Calculated properties

formula & symmetry & system & experimental value & method & remark & result \\
\hline
tetragonal PbAl$_2$HfO$_6$ & P4/mmm, #123 & - & - & PBEsol & doubtful & harmonic mean of the directional hole effective masses 0.469 m₀ \\
rock salt scandium nitride & Fm$\bar{3}$m, #225 & -1.5% biaxial strain in the (001) plane & unstrained ScN (cubic, Fm-3m): density 4.21 g/cm³ (theoretical density) & PBE & - & theoretical density 4.375 g cm⁻³; average nearest-neighbour interatomic distance 2.219 angstrom; shortest bond length from N to its first coordination sphere 2.219 angstrom; longest N bond length in the first coordination shell 2.272 angstrom; lattice strain Δd/d$_0$ of the (001) planes 0.823 % \\